With r2SCAN+rVV10, we obtain for BiAl2Se5 (space group C2/m) a density of 5.16 g/cm³, an energy above competing phases of 128 meV/atom and a cohesive energy of 3.57 eV/atom. Calculations on LaV2Ag (space group #65) with r2SCAN meta-GGA yield a largest atomic moment of 2.16 μB, a magnetisation of 0.00 T and a size of the spin polarisation at Fermi level of 0.00 %.